amorphous SiO2 with 4.1 F per nm², etch step (*O)2SiF2 + CF3(g) → (*O)SiF2• + *OCF3 (CF3• breaking the Si-O back bond, from the O side), at a site with one Si that starts bonded to F at 1.56, F at 1.58, O at 1.60 and O at 1.61 Å, whose 1.61 Å bond breaks, 1.45 nm² cell; r²SCAN+rVV10 (remark: one edge is a state of the slab's back; one patch of a glass that a learned potential made; one site of one small amorphous model; the surface is metastable, as it has a lower form); HOMO level of the slab before the etch step (E_vac = 0) -8.84 eV; energy of the lowest unoccupied state of the initial slab, referenced to vacuum -2.35 eV
(001)-oriented Si with an otherwise H-saturated 2×1 surface reconstruction, reaction Br* + H* → HBr(g) (recombinative desorption) at facing atoms of two dimer rows (Si-Br and Si-H), cell area 2.36 nm²; r²SCAN+rVV10 (remark: its k-points omit Γ, so the gap may be too wide); E_HOMO (slab, vs. vacuum, before reaction) -5.48 eV; E_LUMO of the slab vs. vacuum (before the step) -3.51 eV; vacuum-aligned highest occupied eigenvalue of the slab in the final state without any gas-phase product -5.13 eV; vacuum-aligned lowest empty level of the slab after reaction and purge of any gaseous product -3.90 eV
β-Si₃N₄(0001) functionalized with 6.0 NH₂ and 6.0 NH per square nanometer, reaction N-H* + Ta(OEt)5 → N-Ta(OEt)4* + EtOH (first ligand exchange), cell area 1.50 nm²; r²SCAN+rVV10; vacuum-aligned highest occupied eigenvalue of the slab in the final state without any gas-phase product -4.36 eV; vacuum-aligned lowest empty level of the slab after reaction and purge of any gaseous product -0.80 eV; change in outward dipole moment per cell from the pre-reaction to the post-reaction surface (any gaseous product removed) -0.10 e Å
clean α-Al₂O₃(11̄02) surface, etch step *OH + *OH → *O + H2O(g) (H2O forming from OH and a neighbouring OH; once the site has reacted with 2 HBr), cell area 1.22 nm²; r²SCAN+rVV10 (remark: the initial surface may have a lower form); HOMO level of the slab before the etch step (E_vac = 0) -7.41 eV; energy of the lowest unoccupied state of the initial slab, referenced to vacuum -2.73 eV